DFT results

Q: What does r2SCAN + harmonic transition-state theory give for oxygen vacancy near the a-HfO2/a-In3GaZn2O8 interface (2.8 Å into the amorphous In3GaZn2O8 from interface 2, total charge +2, reaction: H in the O vacancy + H on a nearby anion → the vacancy + H2) (remark: one path at one site in one model; the reactants have a lower arrangement; only H's modes are counted, with one too many at the saddle; no tunnelling; not checked against measurements)?
A: The kinetic isotope effect on the forward rate, hydrogen over deuterium (at 125 °C) is 1.6 and the kinetic isotope effect on the forward rate, hydrogen over deuterium (at 400 °C) is 1.3.

Task: estimate the HSE06 on r2SCAN+rVV10 geometries result for a free-standing (010) film of 6 cation layers cut from monoclinic (P21/c) HfO2 (with 2 H2O taken up on each face per 26 Å² cell) (remark: not checked against measurements; sensitive to the arrangement of H; the k-mesh can miss a band edge).
Answer: electron affinity (from the bulk band edge, mean of both faces) 1.04 eV